{"formula": "bare (100)-oriented copper surface", "case": "surface Cu atom (bonded to 8 Cu, and to Si of the adsorbate; level with the adsorbate-free surface's top heavy atom; one of 2 alike) beside reacted Si2H6 (split into 2 × SiH3 (on Cu)), surface concentration Γ = 0.99 nm⁻²", "xc": "PBEsol ΔSCF on r2SCAN+rVV10 geometries", "remark": "its lab check passed, but had no case like this; other products may be lower", "EB(Cu 2p3/2) (EF = 0, calibrated to one experimental line) [eV]": 932.80, "copper 2p3/2 core-electron binding energy shift (ΔCEBE) from the same level in the substrate [eV]": -0.01}